Simulation summary

LAK on r2SCAN geometries gives an O atom (bonded to 3 Zn; 2.52 Å from the defect) at interstitial H (charge -1; as H on metal; nearest metals Ga at 1.6 Å, Zn at 1.7 Å, Zn at 2.8 Å, Ga at 3.1 Å and Zn at 3.4 Å) in a-GaZnO (Ga:Zn = 1:2) (remark: such values missed their lab check; a learned potential made the glass; usually not the lowest form at this charge; includes a lasting rearrangement of the glass) an electric quadrupole coupling constant C_Q of the O-17 nucleus of 4.91 MHz.
r2SCAN+rVV10 predicts that the reaction Ti-O + HBr → Ti-Br + H-O of one molecule with one Ti-O bond in glassy TiO2 (after reaction at a typical 1.77 Å bond between the Ti under attack (6 O neighbors) and the leaving O (2 Ti neighbors, bond angle 155°)) (remark: a learned potential made the glass; other bonds change too; the molecule splits at another bond first; the attacked bond doesn't fully break) has a Bader charge on Ti at the site of attack of 2.26 e, a Bader effective charge of the departing O atom of -1.27 e, a Bader charge on the Br atom of the molecule of -0.47 e and a QTAIM charge of the transferred H atom of 0.64 e.
r²SCAN predicts that an O atom (bonded to 2 In and 1 Ga; 2.94 Å from the defect) at an O vacancy holding one H (charge -1; as H on metal; the missing O was bonded to 1 In and 2 Ga; nearest metals Ga at 1.7 Å, In at 1.8 Å, Ga at 2.1 Å, Ga at 3.0 Å and Ga at 3.5 Å) in a-InGaZnO (In:Ga:Zn = 2:3:1) (remark: not checked against measurements; a learned potential made the glass; the structure isn't a minimum in HSE06; metals trap two of the electrons, and in HSE06 such forms are almost never as stable as charge +1; includes a lasting rearrangement of the glass; without the cell's charged background, about 0.2 eV higher per unit of positive charge; with the core hole its sign may differ) has an initial-state contribution to the O 1s binding energy shift from the average over O atoms in the defect-free film of -0.34 eV and a ΔEB(O 1s, initial state) with respect to the same site in the defect-free cell of 0.03 eV.
r²SCAN predicts that a Ga atom (with a share of the trapped electrons; neighbours O at 1.84, 1.89 and 1.91 Å; nearest metal In at 2.70 Å; 1.37 Å from the defect) at an O vacancy with one H 3.8 Å away (charge -1; as H on metal; the missing O was bonded to 3 Ga; the metals nearest to the vacant site are Ga at 1.4 Å, In at 2.1 Å, Zn at 2.4 Å, Ga at 3.3 Å and Ga at 3.4 Å) in a-InGaZnO (In:Ga:Zn = 1:3:2) (remark: a learned potential made the glass; metals trap two of the electrons, and in HSE06 such forms are almost never as stable as charge +1) has an increase in s-electron count within the atomic sphere relative to the same atom without the defect of 0.08.
r2SCAN+rVV10 on rescaled rev-vdW-DF2 geometries predicts that S in-diffusion at the Al-terminated (110) surface of γ-TiAl (indices of the four-atom cell, 1.5 S atoms/nm², from its most stable site on the surface to that up to 2.15 Å deep) (remark: not checked against measurements; the slab may have a lower magnetic state; the saddle leads to a state with a displaced host atom) has an overall electronic energy barrier (w/o ZPVE) of 3.39 eV.
r2SCAN+rVV10 gives the reaction CH3Cl(g) → CH3* + Cl* (dissociative adsorption; CH3 goes to the C atom and Cl to the Si atom) at two bonded surface atoms (bare Si and bare C) on (11-20)-oriented 4H-SiC with an otherwise H-saturated surface (in-plane supercell area of 1.07 nm²) (remark: charges from the smooth valence density) a Bader charge summed over the atoms from the gas phase, transition state of -0.32 e and a Bader charge summed over the atoms from the gas phase, adsorbed products of -0.74 e.
PBE0-D3(BJ)//ωB97X-D3(BJ) predicts that the gas-phase dissociative electron attachment e⁻ + YCl2(NMe2) → YCl2 + NMe2⁻ (remark: not checked against measurements) has a reaction threshold energy from thermochemistry at 0 K of 3.27 eV.
r2SCAN molecular dynamics gives the recoil ejection of F from the surface of F-modified Ge(100) (1.6 F atoms/nm² added to the clean p(2×2) buckled-dimer surface) (PKA: outermost F with 1 F–Ge bond to the surface, direction: outward normal, cell: 1.28 nm², temperature: 0 K) (remark: not checked against measurements) an estimated residual outward kinetic energy of F after escape, for a recoil energy of 5.173 eV of 0.14 eV and an estimated residual outward kinetic energy of F after escape, for a recoil energy of 7.019 eV of 2.08 eV.
r2SCAN+rVV10 on rev-vdW-DF2 geometries gives an ordered monolayer of the carboxylic acid C5H10O2 (R-COOH → RCOO* + ½ H2, R = butyl) on bare Pd(111) substrate (remark: this kind of calculation missed its lab check; r2SCAN+rVV10's magnetism here may be an artefact) a surface coverage that minimizes the energy per molecule (out of 3.81, 4.36 and 5.09) of 3.81 molecules/nm².
HSE gives a defect pair of a substitutional As impurity at the N site and a substitutional Zn impurity at the Ga site in GaN (charge 0, spin 1/2, about Cs symmetry, nucleus: Ga with 4 N at 1.93 to 1.95 Å, 5.0 Å from the atom with the most spin, mean of 2 alike) a ⁶⁹Ga quadrupolar coupling constant CQ of -5.38 MHz, an EFG asymmetry (Vxx − Vyy)/Vzz of 0.31, a ∫(ρ↑ − ρ↓) dV over the atom's Voronoi cell of 0.003 electrons, a PAW-sphere s spin population of the atom of 0.001 electrons, a p-orbital spin population in the atom's PAW sphere of 0.003 electrons and a d-orbital spin population in the atom's PAW sphere of 0.001 electrons.
PBEsol ΔSCF on HSE06 geometries predicts that a Si atom (bonded to 1 H at 1.55 Å, 2 Si at 2.36 to 2.38 Å and 1 P at 2.37 Å; bonded to the added H and P; 1.3 Å into the Si0.75Ge0.25 from the Si0.75Ge0.25/SiO2 interface at the channel's upper face) at P on Si's site with added H (charge 0; 1.9 Å into the Si0.75Ge0.25 from the Si0.75Ge0.25/SiO2 interface at the channel's upper face) in a stack of HfO2/SiO2 on strained Si0.75Ge0.25(001) with the in-plane lattice constant of Si (remark: atoms' shifts narrowly missed their lab check; one small model of the interface; the alloy is an ordered stand-in; the frozen core made Si's shifts 12% too large in test molecules) has a Si 2p core-level shift relative to the same atom in the defect-free structure of 0.27 eV, a contribution of initial-state effects to the silicon 2p XPS shift compared with the same atom without the defect of 0.20 eV and a final-state contribution to the Si 2p core-level shift relative to the same atom without the defect of 0.07 eV.
PBEsol on rescaled r2SCAN geometries gives an additional H atom in a-W36Si14N50 (averaged over supercells, no ZPE correction) (remark: not checked against measurements; a site's energy may be too low, if the glass itself settled; for H in metallic glasses such barriers are mostly above the measured ones; a learned potential made the glass) an activation barrier for diffusion of 1.62 eV.
PBEsol on r2SCAN geometries gives an interstitial Pb solute atom in hydrogen-containing amorphous silicon nitride (SiN:H, 20% H) (q = +3, EF = Eg/2 above the VBM, average of the lowest-energy sites of all cells) (remark: not checked against measurements; the glass is a bond-switching model; charge or spin leaves the guest in some cells; the guest binds to a flaw of the glass in some cells) a formation energy in the Pb-rich limit (bulk Pb reference) of 4.52 eV and an insertion energy relative to an isolated Pb atom of 1.18 eV.
RPBE on r2SCAN geometries predicts that Sb on Al's site in Ti2AlC (P63/mmc) (remark: not checked against measurements) has a dissolution energy of Sb with elemental bulk Sb and Al as reference states of -0.68 eV.
LAK on r2SCAN geometries predicts that an O atom (neighbours Zn at 1.99 Å (which has 3 O), Zn at 2.01 Å (4 O), In at 2.14 Å (5 O), In at 2.19 Å (6 O); 3.48 Å from the defect) at an O vacancy (charge +2; the missing O was bonded to 2 In and 1 Zn; nearest metals In at 2.1 Å, Zn at 2.2 Å, In at 2.3 Å, Zn at 2.6 Å and Zn at 3.2 Å) in amorphous In-Zn oxide (In:Zn = 1:2) (remark: such values missed their lab check; a learned potential made the glass) has an electric quadrupole coupling constant C_Q of the O-17 nucleus of -3.00 MHz and an electric-field-gradient (EFG) asymmetry η of 0.80.
HSE gives a substitutional Nb impurity at the Ga site in GaP (charge +1, spin 1/2, about D2d symmetry, nucleus: Ga with 4 P at 2.35 to 2.38 Å, 3.91 Å from the atom with the most spin, mean of 8 alike) (remark: the isotropic part lacks core polarization) a ⁶⁹Ga principal hyperfine coupling constant (smallest in magnitude) of 78.5 MHz, an intermediate-magnitude principal value of the ⁶⁹Ga hyperfine tensor of 78.5 MHz and a ⁶⁹Ga principal hyperfine coupling constant (largest in magnitude) of 91.6 MHz.